Compound	Symmetry	Case	Functional	Remark	Result	experiment
trigonal Mg3MnN3	P3, #143	neutral manganese on the magnesium site, 42-site supercell	N12-SX	-	calculated widest gap near the Fermi level 1.261 eV; calculated gap between filled and empty levels 1.261 eV; net spin moment of the cell 5 μB; largest spin moment on one atom 3.916 μB	-
Zr3NbBi	-	(001)-oriented slab, thickness t ≈ 11 Å (ordered-cell indices)	rMS-RPBEl	-	density of states within about 0.2 eV of the Fermi level 1.266 states/eV per atom	-
rhombohedral ScCuOS	R-3m, #166	selenium substituting for oxygen, 1/8 substitution	SevenNet-0 (machine-learned potential)	-	substitution energy 4.7 eV	-
triclinic ordered Cd0.5Hg0.5Te0.75S0.25	P1, #1	-	HSE06	-	energy of mixing from CdHgS2 and CdHgTe2 in the I-42d structure 17.13 meV/atom	-
trigonal SnPtSe4	P-3m1, #164	-	LDA	-	density of states within about 0.4 eV of the Fermi level 0.184 states/eV per atom	-
Ba2VS4	I4/mmm	(001) surface, 15.6 Å film	r²SCAN	-	density of states within about 0.2 eV of the Fermi level 0.411 states/eV per atom; spin polarisation near the Fermi level 93.75 %; largest spin moment on one atom 1.093 μB	-
monoclinic ordered In0.5Ga0.5Se0.625Te0.375	Pm, #6	-	HSE06+D3(BJ)	-	calculated widest gap near the Fermi level 1.089 eV; calculated gap between filled and empty levels 1.089 eV	-
trigonal Ga6Se5S	P3m1, #156	-	r²SCAN+D3(BJ)	-	lattice constant a 3.727 Å; lattice constant c 23.97 Å	-
orthorhombic BaIn2S2Se2	Cccm, #66	neutral barium on the indium site, 28-site supercell	HSEsol	-	calculated widest gap near the Fermi level 2.283 eV; calculated gap between filled and empty levels 0.000 eV; net spin moment of the cell 1 μB; largest spin moment on one atom 0.229 μB	-
rhombohedral ZrTi6Sn3Si	R3m, #160	-	PET-OMAD-S (machine-learned potential)	-	energy of formation -0.5 eV/atom	-
RhPtGe	F-43m	(110) surface, 8.1 Å film	r²SCAN+SOC	-	surface energy 1.7 J/m2	-
tetragonal Zr2IrCo	P4/mmm, #123	niobium substituting for zirconium, 1/16 substitution	LDA	not the ground state; doubtful: it includes the strain energy of another functional's geometry	substitution energy 1.0 eV	-
orthorhombic Sn2OFBr	Cmme, #67	(1 1 0) surface plane, d_slab = 10.3 Å	PBEsol	-	surface energy 0.2 J/m2	-
rhombohedral Sc3InO	R-3m, #166	nitrogen substituting for oxygen, 1/7 substitution	HSE06	-	density of states within about 0.4 eV of the Fermi level 0.525 states/eV per atom	-
orthorhombic Lu3HfN4	Cmmm, #65	-	PBEsol	-	calculated band gap 0.0 eV	-
chlorargyrite (AgCl)	-	(0 0 1) surface plane, d_slab = 16.3 Å	r²SCAN	-	electron affinity 4.2 eV	AgCl (Fm-3m): electron affinity 3 eV